{"compound": "In5RhSc", "space_group": "P4/mmm, #123", "method": "PET-MAD-S 1.6 (machine-learned potential)", "C44 [GPa]": 25.48, "Hill-averaged Poisson ratio": 0.324, "speed of sound (longitudinal, polycrystalline) [km/s]": 3.728, "transverse wave speed cT in a polycrystalline solid [km/s]": 1.901, "elastic Debye temperature θD [K]": 226.9}
{"compound": "MnK2FCl4", "space_group": "P4/mmm, #123", "method": "SevenNet-0 (machine-learned potential)", "C44 [GPa]": 10.74, "Hill-averaged Poisson ratio": 0.287, "speed of sound (longitudinal, polycrystalline) [km/s]": 3.664, "transverse wave speed cT in a polycrystalline solid [km/s]": 2.003, "elastic Debye temperature θD [K]": 223.2}
{"compound": "AlGa5Ba5", "space_group": "P-6m2, #187", "method": "PET-OMAD-S (machine-learned potential)", "C44 [GPa]": 14.39, "Hill-averaged Poisson ratio": 0.239, "speed of sound (longitudinal, polycrystalline) [km/s]": 3.064, "transverse wave speed cT in a polycrystalline solid [km/s]": 1.795, "elastic Debye temperature θD [K]": 191.2}
{"compound": "SnCoTiLi", "space_group": "F-43m, #216", "method": "optPBE-vdW", "C44 [GPa]": 74.79, "Hill-averaged Poisson ratio": 0.264, "speed of sound (longitudinal, polycrystalline) [km/s]": 5.537, "transverse wave speed cT in a polycrystalline solid [km/s]": 3.134, "elastic Debye temperature θD [K]": 427.1}
{"compound": "Cu6AgGe", "space_group": "P-6m2, #187", "method": "SevenNet-l3i5 (machine-learned potential)", "C44 [GPa]": 28.65, "Hill-averaged Poisson ratio": 0.391, "speed of sound (longitudinal, polycrystalline) [km/s]": 4.375, "transverse wave speed cT in a polycrystalline solid [km/s]": 1.853, "elastic Debye temperature θD [K]": 264.5}
{"compound": "TiNb3Co8", "space_group": "P3m1", "method": "PET-OMat-S (machine-learned potential)", "C44 [GPa]": 69.11, "Hill-averaged Poisson ratio": 0.297, "speed of sound (longitudinal, polycrystalline) [km/s]": 5.978, "transverse wave speed cT in a polycrystalline solid [km/s]": 3.215, "elastic Debye temperature θD [K]": 459.8}
{"compound": "Co2Pd2Fe", "space_group": "I4mm", "method": "PET-OMat-S (machine-learned potential)", "C44 [GPa]": 87.45, "Hill-averaged Poisson ratio": 0.344, "speed of sound (longitudinal, polycrystalline) [km/s]": 4.998, "transverse wave speed cT in a polycrystalline solid [km/s]": 2.438, "elastic Debye temperature θD [K]": 347.1}
{"compound": "SrLi4As2", "space_group": "R-3m, #166", "method": "PET-MAD-S 1.6 (machine-learned potential)", "C44 [GPa]": 25.75, "Hill-averaged Poisson ratio": 0.165, "speed of sound (longitudinal, polycrystalline) [km/s]": 5.048, "transverse wave speed cT in a polycrystalline solid [km/s]": 3.198, "elastic Debye temperature θD [K]": 391.2}
{"compound": "Cd3Hg2S3Se2", "space_group": "R3m, #160", "method": "PET-OMat-S (machine-learned potential)", "C44 [GPa]": 14.02, "Hill-averaged Poisson ratio": 0.346, "speed of sound (longitudinal, polycrystalline) [km/s]": 3.428, "transverse wave speed cT in a polycrystalline solid [km/s]": 1.662, "elastic Debye temperature θD [K]": 183.2}
{"compound": "MgFe2MnN", "space_group": "P4/mmm, #123", "method": "DFT (LDA)", "remark": "doubtful", "C44 [GPa]": 114.6, "MAE (positive for easy axis) [meV/atom]": -0.070, "E_MCA/V (easy axis positive) [MJ/m³]": -1.106, "element-resolved orbital moment for the most magnetic element [μB]": 0.038, "Hill-averaged Poisson ratio": 0.252, "speed of sound (longitudinal, polycrystalline) [km/s]": 7.806}
{"compound": "Ga2CuRh4Fe", "space_group": "P4/mmm, #123", "method": "PET-OMat-S (machine-learned potential)", "C44 [GPa]": 105.5, "Hill-averaged Poisson ratio": 0.324, "speed of sound (longitudinal, polycrystalline) [km/s]": 5.314, "transverse wave speed cT in a polycrystalline solid [km/s]": 2.709, "elastic Debye temperature θD [K]": 378.9}
{"compound": "Pt2Ti5Ta", "space_group": "P-4m2, #115", "system": "in the TaTi5Fe2 lattice", "method": "PET-OMat-S (machine-learned potential)", "C44 [GPa]": 77.49, "Hill-averaged Poisson ratio": 0.322, "speed of sound (longitudinal, polycrystalline) [km/s]": 5.556, "transverse wave speed cT in a polycrystalline solid [km/s]": 2.850, "elastic Debye temperature θD [K]": 384.8}
{"compound": "Na2H4InO4I", "space_group": "P4/nmm, #129", "method": "SevenNet-l3i5+D3(BJ) (machine-learned potential)", "C44 [GPa]": 21.02, "Hill-averaged Poisson ratio": 0.330, "speed of sound (longitudinal, polycrystalline) [km/s]": 3.786, "transverse wave speed cT in a polycrystalline solid [km/s]": 1.907, "elastic Debye temperature θD [K]": 262.9}
{"compound": "TlUF6", "space_group": "R-3", "method": "DFT (r2SCAN)", "remark": "doubtful", "C44 [GPa]": 4.48, "Hill-averaged Poisson ratio": 0.298, "speed of sound (longitudinal, polycrystalline) [km/s]": 2.147, "transverse wave speed cT in a polycrystalline solid [km/s]": 1.152, "elastic Debye temperature θD [K]": 148.4}
{"compound": "LiGaCl4", "space_group": "I-4", "method": "PET-MAD-S 1.6 (machine-learned potential)", "C44 [GPa]": 8.07, "Hill-averaged Poisson ratio": 0.233, "speed of sound (longitudinal, polycrystalline) [km/s]": 2.399, "transverse wave speed cT in a polycrystalline solid [km/s]": 1.415, "elastic Debye temperature θD [K]": 155.9}
{"compound": "CsCl-type GaRh", "method": "DFT (LDA)", "C44 [GPa]": 83.83, "Hill-averaged Poisson ratio": 0.368, "speed of sound (longitudinal, polycrystalline) [km/s]": 5.401, "transverse wave speed cT in a polycrystalline solid [km/s]": 2.470, "elastic Debye temperature θD [K]": 351.1}